compound & system & theory & remark & k$_{iz}$ (Maxwellian, T$_e$ = 2 eV) [m³/s] & k$_{iz}$ (Maxwellian, T$_e$ = 3 eV) [m³/s] & k$_{iz}$ (Maxwellian, T$_e$ = 5 eV) [m³/s] & k$_{iz}$ (Maxwellian, T$_e$ = 10 eV) [m³/s] \\
\hline
gaseous CuCp(CNMe) & name: (cyclopentadienyl)(methyl isocyanide)copper & binary-encounter-Bethe (BEB) theory on Hartree-Fock orbitals with an ωB97M-V threshold & not checked against measurements; Hartree-Fock's electronic state may differ from DFT's & 1.5e-15 & 7.1e-15 & 3.2e-14 & 1.4e-13 \\